Compound; System; Method; Remark; net Bader charge of the calcium atom under attack [e]; net Bader charge on the departing O [e]; Bader charge on the O atom of the molecule [e]; Partial charge (Bader) on the transferred H [e]
non-crystalline CaMgSi2O6; reaction Ca-O + H2O → Ca-OH + H-O of one molecule with one Ca-O bond, at one 2.24 Å bond picked for a low transition state, with the attacked Ca bonded to 5 O, and the leaving O to 1 Si, 1 Mg and 1 Ca at angles of 99° and 107° to the bond, at the transition state; r2SCAN+rVV10; "a learned potential made the glass; other bonds change too; the attacked bond doesn't fully break"; 1.62; -1.53; -1.40; 0.63